{"formula": "D023 Al3Zr", "sg": "I4/mmm", "case": "r2SCAN structure", "xc": "r2SCAN + SOC + Boltzmann transport with a constant mean free path", "remark": "not checked against measurements", "three-axis-averaged transverse orbital Δρ/ρ(0) at Bℓ = 100 T nm (ℓ the mean free path) [%]": 1.2, "three-axis-averaged transverse orbital Δρ/ρ(0) at Bℓ = 1000 T nm (ℓ the mean free path) [%]": 41, "longitudinal orbital MR ratio [ρ(B) − ρ(0)]/ρ(0) at Bℓ = 100 T nm, three-axis mean [%]": 0.55, "longitudinal orbital MR ratio [ρ(B) − ρ(0)]/ρ(0) at Bℓ = 1000 T nm, three-axis mean [%]": 20}